Calculated properties

| Formula | Symmetry | System | Functional | Ionization potential [eV] |
|---|---|---|---|---|
| orthorhombic Si2N2O(010) surface | Cmc2_1 | 5.5 Å thin film | GGA-PBE | 6.6 |
| GaAlN2 | R3m | (11-20) surface, 7.8 Å film | GGA-PBEsol | 5.7 |